First-principles data

Au(NH3)3(H2O)³⁺ (aq), singlet, square-planar structure by ωB97M-V/SMD//B3LYP-D4 with no outer waters → lowest Wiberg bond order from Au to ammonia 0.44, highest Wiberg bond order from Au to ammonia 0.53, Au–OH2 Wiberg bond index 0.31